DFT results

SevenNet-0 (machine-learned potential) run on CuRhW2Nb4 (R-3m) finished: bulk elastic modulus = 200 GPa
r2SCAN+D3(BJ) run on C28H14Cl2N4 (P-1), +0.75% equibiaxial strain in (001) finished: lattice parameter a = 7.261 Å, cell length b = 8.053 Å, lattice constant c = 9.739 Å, calculated density = 1.542 g/cm3, mean nearest-neighbor separation = 1.201 Å, minimum distance from N to its nearest neighbors = 1.170 Å
AM05 run on Ge2Si (I4/mmm), started as I4/mmm finished: volume per atom = 19 A^3/atom
PBEsol run on In3Au12Fe (P4/mmm) finished: net spin moment = 0.2 μB/atom
LAK run on Mo4V3 (I4/mmm) finished: electronic DOS in a window of about ±0.2 eV centered on the Fermi energy = 0.606 states/eV per atom
HSE06 run on ordered Cs0.5Rb0.5Au3Se2 (Cm) (remark: doubtful: the gap is so narrow that the bands may be crossed or inverted) finished: theoretical E_g^dir = 0.461 eV
PBEsol run on Zn4Hg2S2Te3Se (Cm) finished: formation energy from the elements = -0.4 eV per atom
r2SCAN run on Ca2TiO4 (P4122) finished: volume per atom = 14 A^3/atom
MGGAC run on SnZn2Ni3 (P-3m1), under +3.6% shear between [11-20] and [0001] finished: electronic DOS in a window of about ±0.2 eV centered on the Fermi energy = 0.479 states/eV per atom
r2SCAN run on L21 AlCo2Zr finished: single-crystal elastic constant C12 = 113.0 GPa, single-crystal elastic constant C44 = 99.38 GPa, maximum local spin moment = 0.799 μB, Poisson's ratio (Voigt–Reuss–Hill average) = 0.268, polycrystalline longitudinal sound velocity = 6.410 km s⁻¹, polycrystalline transverse sound velocity = 3.610 km s⁻¹
PBEsol run on TaScBa2O6 (Pmm2) (remark: doubtful) finished: hole effective mass (harmonic mean over directions) = 1.672 m₀
rMS-RPBEl run on MnAs2Se2 (P-3m1) (remark: doubtful: it includes the strain energy of another functional's geometry) finished: formation energy from the elements = 0.0 eV per atom